Calculated properties

ScCo2 [Fd-3m], neutral Co vacancy, 24-atom cell
functional: DFT (PBE)
density of states within about 0.4 eV of the Fermi energy: 1.120 states/eV per atom
spin polarization near the Fermi level: -47.43 %
largest local spin magnetic moment μ_spin: 1.246 μ_B

Al4PSb2As [I-4]
functional: DFT (PBEsol)
calculated band gap Eg: 1.07 eV

tetragonal IrCo₂Ni₃Al₆ [I4/mmm]
functional: RPBE
density of states within about 0.4 eV of the Fermi energy: 0.494 states/eV per atom
spin polarization near the Fermi level: -9.23 %
largest local spin magnetic moment μ_spin: 0.553 μ_B

(100)-oriented tetragonal CaN₂ surface [I4/mmm], d_slab = 8.9 Å
functional: r²SCAN+D4
work function: 2.48 eV

monoclinic ordered In₀.₄Ga₀.₆As [C2]
functional: PBE0@PBE
calculated smallest direct gap: 1.348 eV
experiment: In0.4Ga0.6As (alloy, F-43m): band gap = 0.9 eV (polycrystal, direct, n-type, extrapolated to 0 K, optical absorption)

trigonal Ga₆P₅As [P3m1], neutral phosphorus vacancy defect (VP) (site 3 of 5), 36-atom supercell, referenced to the pure elements
functional: DFT (PBE)
remark: doubtful: it includes the strain energy of another functional's geometry
formation energy: 2.88 eV

tetragonal Rb₂CaZnF₆ [P4/mmm], neutral fluorine vacancy defect (VF) (next to 1 Zn), 30-site supercell
functional: PBEsol+D3
calculated widest DOS gap near the Fermi level EF: 3.355 eV
calculated energy gap between occupied and unoccupied states: 0.000 eV

Mo₃Te₅Se, freestanding sheet
functional: DFT (PBE)
remark: doubtful
VBM depth below vacuum: 5.02 eV